Simulation summary

gas-phase dissociative electron attachment e⁻ + SiF3(OtBu) → SiF2(OtBu)⁻ + F
functional: PBE0-D3(BJ)//ωB97X-D3(BJ)
remark: not checked against measurements
minimum energy thermochemically required for the reaction at 0 K: 4.95 eV

the gas-phase dissociative ionization e⁻ + HfCp(NH2)3 → HfCp(NH2)2 + NH2⁺ + 2 e⁻
functional: B2GP-PLYP-D3(BJ)//ωB97X-D3(BJ)
remark: not checked against measurements
minimum energy thermochemically required for the reaction at 0 K: 15.47 eV

gas-phase DEA channel NiCl$_{2}$(py) + e⁻ → NiCl$_{2}$⁻ + py, py: pyridine
functional: r2SCAN-D4//ωB97X-D3(BJ)
remark: not checked against measurements
minimum energy thermochemically required for the reaction at 0 K: -1.26 eV

NiCl + O⁺ + 2e⁻ channel in the electron ionization of gas-phase NiOCl
functional: CCSD(T)//ωB97X-D3(BJ)
remark: not checked against measurements; some of this molecule's thresholds have a large triples correction
minimum energy thermochemically required for the reaction at 0 K: 17.33 eV

the gas-phase dissociative electron attachment e⁻ + ZnCl2(OH2) → ZnCl(OH2) + Cl⁻
functional: ωB97M-V//ωB97X-D3(BJ)
remark: not checked against measurements
minimum energy thermochemically required for the reaction at 0 K: 0.99 eV

O⁻ formation from gaseous POCl$_{3}$ by electron-induced ion-pair dissociation, leaving PCl$_{3}$⁺
functional: ωB97M-V//ωB97X-D3(BJ)
remark: not checked against measurements
minimum energy thermochemically required for the reaction at 0 K: 13.49 eV

Br-loss channel forming TeO$_{2}$⁻ in DEA to gaseous TeO$_{2}$Br
functional: B2GP-PLYP-D3(BJ)//ωB97X-D3(BJ)
remark: not checked against measurements
minimum energy thermochemically required for the reaction at 0 K: -1.60 eV

formation of the CO⁺/MnBr(CO)$_{2}$⁻ ion pair in electron collisions with free MnBr(CO)$_{3}$ molecules
functional: B2GP-PLYP-D3(BJ)//ωB97X-D3(BJ)
remark: not checked against measurements; the double hybrid and the other functionals disagree; a ground state's spin is unsure
minimum energy thermochemically required for the reaction at 0 K: 14.21 eV

the gas-phase ion-pair formation e⁻ + As(NH2)3 → As(NH2)2⁺ + NH2⁻ + e⁻
functional: ωB97M-V//ωB97X-D3(BJ)
remark: not checked against measurements
minimum energy thermochemically required for the reaction at 0 K: 8.64 eV

WCl⁺ + NH$_{2}$ + 2e⁻ channel in electron ionization of gas-phase WCl(NH$_{2}$)
functional: ωB97M-V//ωB97X-D3(BJ)
remark: not checked against measurements; a ground state's spin is unsure
minimum energy thermochemically required for the reaction at 0 K: 12.10 eV

H⁻ formation from gaseous AsH$_{2}$(NH$_{2}$) by electron-induced ion-pair dissociation, leaving AsH(NH$_{2}$)⁺
functional: CCSD(T)//ωB97X-D3(BJ)
remark: not checked against measurements
minimum energy thermochemically required for the reaction at 0 K: 9.52 eV

the gas-phase dissociative ionization e⁻ + MoOClI → MoOCl + I⁺ + 2 e⁻
functional: PBE0-D3(BJ)//ωB97X-D3(BJ)
remark: not checked against measurements; includes a large, rough spin-orbit shift
minimum energy thermochemically required for the reaction at 0 K: 13.46 eV

gas-phase ion-pair formation e⁻ + CoCp(C2H4)2 → CoCp(C2H4)⁻ + C2H4⁺ + e⁻
functional: PBE0-D3(BJ)//ωB97X-D3(BJ)
remark: not checked against measurements; the double hybrid and the other functionals disagree
minimum energy thermochemically required for the reaction at 0 K: 10.23 eV

gas-phase dissociative ionization e⁻ + AsH(NHMe)2 → As(NHMe)2⁺ + H + 2 e⁻
functional: ωB97M-V//ωB97X-D3(BJ)
remark: not checked against measurements
minimum energy thermochemically required for the reaction at 0 K: 8.79 eV

ion-pair production in the gas phase (e + RuCl(NH2) → Ru(NH2)⁺ + Cl⁻ + e)
functional: CCSD(T)//ωB97X-D3(BJ)
remark: not checked against measurements
minimum energy thermochemically required for the reaction at 0 K: 7.93 eV

gas-phase dissociative electron attachment e⁻ + W(CO)5(CNMe) → W(CO)5 + CNMe⁻ (as loosely held pieces), CNMe: methyl isocyanide
functional: PBE0-D3(BJ)//ωB97X-D3(BJ)
remark: not checked against measurements
minimum energy thermochemically required for the reaction at 0 K: 2.59 eV

the gas-phase dissociative electron attachment e⁻ + AlFI2 → AlI2 + F⁻
functional: PBE0-D3(BJ)//ωB97X-D3(BJ)
remark: not checked against measurements
minimum energy thermochemically required for the reaction at 0 K: 2.95 eV

gas-phase ion-pair formation e⁻ + Rh(MeCp)(CO)2 → Rh(MeCp)(CO)⁻ + CO⁺ + e⁻
functional: PBE0-D3(BJ)//ωB97X-D3(BJ)
remark: not checked against measurements
minimum energy thermochemically required for the reaction at 0 K: 14.96 eV

gas-phase ion-pair process e + C$_{2}$F$_{6}$ → CF$_{3}$⁺ + CF$_{3}$⁻ + e, parent molecule: hexafluoroethane
functional: ωB97M-V//ωB97X-D3(BJ)
remark: not checked against measurements
minimum energy thermochemically required for the reaction at 0 K: 11.30 eV

the gas-phase dissociative electron attachment e⁻ + PdOCl → PdCl + O⁻
functional: B2GP-PLYP-D3(BJ)//ωB97X-D3(BJ)
remark: not checked against measurements
minimum energy thermochemically required for the reaction at 0 K: 0.99 eV

gas-phase dissociative ionization e⁻ + InBr3(NHMe2) → InBr2(NHMe2)⁺ + Br + 2 e⁻
functional: PBE0-D3(BJ)//ωB97X-D3(BJ)
remark: not checked against measurements
minimum energy thermochemically required for the reaction at 0 K: 10.09 eV

the gas-phase dissociative ionization e⁻ + AcOtBu → (CH3)3COCO⁺ (as loosely held pieces) + CH3 + 2 e⁻, parent molecule: tert-butyl acetate
functional: r2SCAN-D4//ωB97X-D3(BJ)
minimum energy thermochemically required for the reaction at 0 K: 9.27 eV

process e⁻ + As(SiH$_{3}$)$_{2}$ → As(SiH$_{3}$)⁻ + SiH$_{3}$ (DEA, gas phase)
functional: B2GP-PLYP-D3(BJ)//ωB97X-D3(BJ)
remark: not checked against measurements
minimum energy thermochemically required for the reaction at 0 K: 1.15 eV

gas-phase dissociative electron attachment e⁻ + GeMe3(NHtBu) → GeMe2(NHtBu)⁻ + CH3
functional: ωB97M-V//ωB97X-D3(BJ)
remark: not checked against measurements
minimum energy thermochemically required for the reaction at 0 K: 1.97 eV

gas-phase dissociative electron attachment e⁻ + GeMe3Cl → GeMe2Cl + CH3⁻
functional: ωB97M-V//ωB97X-D3(BJ)
remark: not checked against measurements
minimum energy thermochemically required for the reaction at 0 K: 3.35 eV

the gas-phase dissociative ionization e⁻ + GeH(NMe2)2 → GeH(NMe2)⁺ + NMe2 + 2 e⁻
functional: r2SCAN-D4//ωB97X-D3(BJ)
remark: not checked against measurements
minimum energy thermochemically required for the reaction at 0 K: 9.44 eV

gas-phase dissociative ionization e⁻ + HfCl3(NEtMe) → HfCl2(NEtMe) + Cl⁺ + 2 e⁻
functional: r2SCAN-D4//ωB97X-D3(BJ)
remark: not checked against measurements
minimum energy thermochemically required for the reaction at 0 K: 18.35 eV

gas-phase dissociative electron attachment e⁻ + MoCl2(OMe) → MoCl2 + OCH3⁻
functional: ωB97M-V//ωB97X-D3(BJ)
remark: not checked against measurements
minimum energy thermochemically required for the reaction at 0 K: 2.32 eV

RhCl2⁻ formation by electron attachment to gas-phase RhCl2Br with loss of a neutral bromine atom
functional: PBE0-D3(BJ)//ωB97X-D3(BJ)
remark: not checked against measurements; a ground state's spin is unsure
minimum energy thermochemically required for the reaction at 0 K: -1.59 eV

the gas-phase dissociative ionization e⁻ + CoCl2(NHMe2) → CoCl2⁺ + HNMe2 + 2 e⁻
functional: B2GP-PLYP-D3(BJ)//ωB97X-D3(BJ)
remark: not checked against measurements
minimum energy thermochemically required for the reaction at 0 K: 11.98 eV

gas-phase dissociative ionization e⁻ + NMe2 → NMe⁺ (rearranged) + CH3 + 2 e⁻, parent molecule: dimethylaminyl radical
functional: B2GP-PLYP-D3(BJ)//ωB97X-D3(BJ)
remark: not checked against measurements
minimum energy thermochemically required for the reaction at 0 K: 10.59 eV

the gas-phase dissociative ionization e⁻ + RuOCl4 → RuOCl3 + Cl⁺ + 2 e⁻
functional: ωB97M-V//ωB97X-D3(BJ)
remark: not checked against measurements
minimum energy thermochemically required for the reaction at 0 K: 14.38 eV